compound; case; functional; remark; core-level P 2p3/2 binding energy (from the Fermi level, calibrated to one measured line) [eV]
Ir(111) with one fcc-bound O atom per four top-layer Ir atoms (2×2 periodicity); P atom (bonded to 3 Cl, and to Ir of the surface) of intact adsorbed PCl3, coverage 0.98 × 10¹⁴ cm⁻²; RPBE ΔSCF on r²SCAN+rVV10 geometries; "its lab check passed, but had no case like this; at best metastable, as a reacted form is lower"; 132.22